Computed values

lone Cu adatom on a suspended h-BN sheet, one layer thick, with one SW defect, as adsorbed, bottom-side approach
functional: r2SCAN+rVV10
remark: this method missed its lab check; the atom heals the defect
vertical displacement from the sheet midplane, upward positive: -2.19 Å

single Sb atom on freestanding GaSe monolayer with one Se vacancy in the top Se layer, where the adatom comes to rest after approaching the upper face
functional: r2SCAN+rVV10
remark: this method missed its lab check
vertical displacement from the sheet midplane, upward positive: 2.30 Å

individual Au atom on a free-standing 1H-WS2 membrane with a defect cut from its upper face by removing one W and three S atoms bonded to it, at the site of strongest binding
functional: r2SCAN+rVV10
vertical displacement from the sheet midplane, upward positive: -0.25 Å
Bader partial charge of gold: -0.11 e
Hirshfeld spin moment of Au: 0.02 μ_B
total magnetic moment: 1 μ_B
minimum Au–S distance: 2.34 Å
minimum Au–W distance: 2.86 Å

individual Mo atom on a free-standing 1H-WS2 membrane with a defect cut from its upper face by removing one W and three S atoms bonded to it, at the site of strongest binding
functional: r2SCAN+rVV10
vertical displacement from the sheet midplane, upward positive: -0.09 Å
Bader partial charge of molybdenum: 0.83 e
Hirshfeld spin moment of Mo: 0.00 μ_B
total magnetic moment: 0 μ_B
minimum Mo–S distance: 2.36 Å
minimum Mo–W distance: 3.06 Å

one Mg atom on free-standing monolayer 1T-HfS2 with one S vacancy in the upper face, where it lands from above
functional: r2SCAN+rVV10
remark: this method missed its lab check
vertical displacement from the sheet midplane, upward positive: 2.16 Å

Sb adatom on a free-standing 1H-WSe2 monolayer with a nearest-neighbour Se divacancy in the top layer, as adsorbed, bottom-side approach
functional: r2SCAN+rVV10
remark: this method missed its lab check
vertical displacement from the sheet midplane, upward positive: -4.86 Å

individual Ga atom on a free-standing 1H-MoS2 membrane with a defect cut from its upper face by removing one Mo and three S atoms bonded to it, at the highest point of the minimum-energy path through the sheet
functional: r2SCAN+rVV10
vertical displacement from the sheet midplane, upward positive: 1.99 Å
Bader partial charge of gallium: 0.49 e
Hirshfeld spin moment of Ga: 0.18 μ_B
total magnetic moment: 1 μ_B
minimum Ga–Mo distance: 2.90 Å
energy penalty for distorting the sheet: 0.07 eV

single Li atom on unsupported 1H-phase MoS2 monolayer with one substitutional O at an upper-face S site, at the highest point of the minimum-energy path through the sheet
functional: r2SCAN+rVV10
vertical displacement from the sheet midplane, upward positive: -0.19 Å
Bader partial charge of lithium: 0.80 e
Hirshfeld spin moment of Li: 0.03 μ_B
total magnetic moment: 1 μ_B
minimum Li–O distance: 2.04 Å
minimum Li–Mo distance: 2.12 Å

lone K adatom on a suspended h-BN sheet, one layer thick, with one SW defect, at the highest point of the minimum-energy path through the sheet
functional: r2SCAN+rVV10
remark: the atom heals the defect
vertical displacement from the sheet midplane, upward positive: -0.02 Å
Bader partial charge of potassium: 0.76 e
Hirshfeld spin moment of K: 0.09 μ_B
total magnetic moment: 1 μ_B
minimum K–B distance: 2.32 Å
minimum K–N distance: 2.33 Å

lone cesium adatom on suspended monolayer 1H-WSe2 with a tungsten monovacancy, as adsorbed, bottom-side approach
functional: r2SCAN+rVV10
remark: this method missed its lab check
vertical displacement from the sheet midplane, upward positive: -4.46 Å

one In atom on free-standing monolayer InSe with one Se vacancy in the upper face, where it lands from above
functional: r2SCAN+rVV10
remark: this method missed its lab check
vertical displacement from the sheet midplane, upward positive: 4.29 Å

individual Cu atom on a free-standing 1H-WSe2 membrane with a defect cut from its upper face by removing one W and three Se atoms bonded to it, at the highest point of the minimum-energy path through the sheet
functional: r2SCAN+rVV10
vertical displacement from the sheet midplane, upward positive: -0.16 Å
Bader partial charge of copper: 0.26 e
Hirshfeld spin moment of Cu: 0.04 μ_B
total magnetic moment: 1 μ_B
minimum Cu–Se distance: 2.30 Å
minimum Cu–W distance: 2.73 Å